1. tantalum(V) nitride (110) covered by indium(101): r²SCAN+rVV10 spacing 2.25 Å